DFT results

| formula | system | functional | remark | work function with the adsorbate present [eV] |
|---|---|---|---|---|
| bare TiN(100) surface | reacted SF4 (split into FS (on Ti) and 3 × F (on Ti)), at a coverage of 0.86/nm² | r²SCAN on r²SCAN+rVV10 geometries | other products may be lower | 4.85 |
| Mo(110), with half a layer of O in threefold hollows (2×1) | adsorbed product of the step SiH3(NiPr2) → SiH3* + NiPr2*, coverage 0.89 per nm² | r²SCAN on r²SCAN+rVV10 geometries | the product may have lower forms | 4.14 |